* a-InGaZnO₄, 12 O atoms (those within 4 Å of the defect) at an O vacancy holding one H (charge +1; as H on metal; the missing O was bonded to 3 In and 1 Zn; nearest metals Zn at 1.8 Å, In at 2.2 Å, In at 2.3 Å, In at 2.5 Å and Zn at 3.0 Å): r²SCAN (remark: not checked against measurements; a learned potential made the glass; without the cell's charged background, about 0.2 eV higher per unit of positive charge) mean O 1s binding energy shift in the initial-state approximation, relative to the same atoms without the defect 0.20 eV